intermetallic TiNbCo5Al (P4/mmm), neutral point defect V_Ti, 32-atom supercell; PBEsol; near-Fermi-level density of states (DOS, window half-width ≈ 0.4 eV) 0.822 states/eV per atom; spin polarisation in the vicinity of the Fermi level -32.82 %; total spin moment per cell 6.051 Bohr magnetons; largest single-site spin moment (m_max) 0.877 Bohr magnetons
intermetallic TiAl (010) surface (Pmma), film thickness 17.4 Å; mBEEF; near-Fermi-level density of states (DOS, window half-width ≈ 0.2 eV) 0.970 states/eV per atom
NiAs-type AuSn, point defect Cu_Au, 1/16 substitution; r²SCAN; cell parameter a 4.349 angstrom; unit-cell parameter c 5.550 angstrom; average distance from the dopant site to its 8 nearest neighbors 2.763 angstrom; relative variation of the volume per atom -1.175 %
intermetallic YZnAl (P-62m); MACE-MPA-0 (machine-learned potential); G_VRH 42.43 GPa; E_VRH 106.4 GPa; C11 115.5 GPa; C12 41.71 GPa; C13 54.77 GPa; C33 116.8 GPa
intermetallic Co5Pt3Ni6 (P3m1), point defect Zn_Ni (site 1 of 6), 16.7% Zn-doped; PBEsol; near-Fermi-level density of states (DOS, window half-width ≈ 0.4 eV) 1.089 states/eV per atom; spin polarisation in the vicinity of the Fermi level -56.12 %; total spin moment per cell 11.86 Bohr magnetons; largest single-site spin moment (m_max) 1.847 Bohr magnetons
chromium tantalum niobium carbide CrTa2NbC4 (R3m), point defect W_Nb, 1/4 substitution; PBEsol+DMFT; highest long-lived on-site d-electron moment in the paramagnetic (PM) phase 1.633 Bohr magnetons; largest instantaneous d-shell moment m_inst 2.399 Bohr magnetons
Zr6CoIn2 (P-62m); r²SCAN; formation energy from the elements -0.30 eV per atom
intermetallic Mg5TiIr6, thin film exposing the (001) face, ~13 Å slab cut parallel to {110} of the cubic parent structure, with In occupying the outermost Mg sites; PBEsol; vacuum work function 4.36 eV
Mg2Cd3S3Se2 (Cm), point defect P_S (next to 1 Cd and 3 Mg), 1/9 substitution; DD-r2SCANH (remark: doubtful); theoretical largest Eg near the Fermi energy 1.210 eV
intermetallic Mg4Pt2PdAg (R-3m), neutral point defect Pd_Mg (14-fold site), pure-element reservoirs, 32-atom supercell; r²SCAN; E_form 1.03 eV
MgIr2Sn2 (P-3m1), (0001) surface, 10.8 Å film; r2SCAN+SOC; near-Fermi-level density of states (DOS, window half-width ≈ 0.2 eV) 0.473 states/eV per atom
copper niobium oxide CuNb2O6 (P-1), (100) facet, film thickness 14.6 Å; HSE06 (remark: not the ground state); largest single-site spin moment (m_max) 0.771 Bohr magnetons
B4P2AsSb (P-4m2); r²SCAN; cell parameter a 3.369 angstrom; unit-cell parameter c 9.605 angstrom
Ta2W2Se7Te (Pm), neutral Se interstitial, 24-atom cell; optB88-vdW; near-Fermi-level density of states (DOS, window half-width ≈ 0.4 eV) 0.356 states/eV per atom
niobium telluride NbTe3 (Cmcm), ultrathin sheet, 1-layer; mBEEF; vacuum work function 5.11 eV
Zn5HgS6 (P1); r2SCAN+D3(BJ); CBM effective mass 0.17 m0